DFT results

With PBEsol on HSE06 geometries, we obtain for Mg on Si's site next to interstitial H in 4H-SiC [P63mc] (4H polytype, charge 0, spin 1/2, on the quasi-cubic site of Si, about C1 symmetry, nucleus: Si with 4 C at 1.86 to 1.91 Å, 1.87 Å from the atom with the most spin) a net spin on the atom (in its Voronoi cell) of 0.008 electrons.
With r2SCAN on HSE06 geometries, we obtain for the P_{Si}–F_{O} complex in α-quartz silicon dioxide [P3221, No. 154] (charge -1, spin 1/2, about C1 symmetry, nucleus: Si with 3 O at 1.67 to 1.71 Å, 1 F at 1.69 Å and 1 P at 2.47 Å, 2.47 Å from the atom with the most spin) (remark: this charge is never the stable one) a net spin on the atom (in its Voronoi cell) of 0.252 electrons.
Calculations on the Vac_{Si}–Vac_{O} complex in orthorhombic disilicon dinitride oxide (Si2N2O) [Cmc21, No. 36] (charge 0, spin 1, about C1 symmetry, nucleus: Si with 1 O at 1.64 Å and 3 N at 1.71 to 1.74 Å, 4.55 Å from the atom with the most spin) with DD-PBE0 on HSE06 geometries (remark: the ground state is unsure) yield a net spin on the atom (in its Voronoi cell) of 0.014 electrons.
With DD-PBE0 on HSE06 geometries, we obtain for the Zn_{Si}–C_{Si} complex in silicon (Si) (charge -1, spin 1/2, about Cs symmetry, nucleus: Si with 4 Si at 2.36 to 2.37 Å, 3.88 Å from the atom with the most spin, mean of 2 alike) a net spin on the atom (in its Voronoi cell) of 0.016 electrons.
With DFT-HSE06, we obtain for Ru on Hf's site in monoclinic HfO2 [P21/c] (charge -1, spin 1/2, about C1 symmetry, nucleus: Ru with 6 O at 1.99 to 2.23 Å, part of the defect and with the most spin) a net spin on the atom (in its Voronoi cell) of 0.865 electrons, a net s spin on the atom (in its PAW sphere) of 0.004 electrons, a net p spin on the atom (in its PAW sphere) of 0.003 electrons, a net d spin on the atom (in its PAW sphere) of 0.823 electrons and a net f spin on the atom (in its PAW sphere) of 0.001 electrons.
Calculations on the N_{Si} defect in β-silicon nitride (charge 0, spin 1/2, about C1 symmetry, nucleus: Si with 4 N at 1.71 to 1.79 Å, 2.8 Å from the atom with the most spin) with r2SCAN on HSE06 geometries yield a net spin on the atom (in its Voronoi cell) of 0.008 electrons.
Calculations on the As_{i} defect in gallium(III) arsenide (GaAs) (charge 0, spin 1/2, about Cs symmetry, nucleus: As with 4 Ga at 2.43 to 2.48 Å, 4.63 Å from the atom with the most spin, mean of 2 alike) with DFT-HSE06 yield a net spin on the atom (in its Voronoi cell) of 0.035 electrons, a net s spin on the atom (in its PAW sphere) of 0.005 electrons and a net p spin on the atom (in its PAW sphere) of 0.017 electrons.
With r2SCAN on HSE06 geometries, we obtain for the Cr_{Al} defect in sapphire (aluminum oxide) (charge 0, spin 3/2, about C3 symmetry, nucleus: Cr with 6 O at 1.94 to 1.99 Å, part of the defect and with the most spin) a net spin on the atom (in its Voronoi cell) of 2.781 electrons.